DFT results

Calculations on the (11-26) facet of LaCu₃ [R-3m, #166] with r2SCAN+rVV10 yield a surface energy of 1.28 J/m2.

With the study of a defect (r2SCAN+rVV10, against HSE06's band edges), we obtain for interstitial H in Ca₃BiI₃ [I4₁32, #214] a defect's formation energy in mid-gap, under the growth that favours it of 1.42 eV and a formation energy of interstitial H⁺ at the valence-band top of 0.65 eV.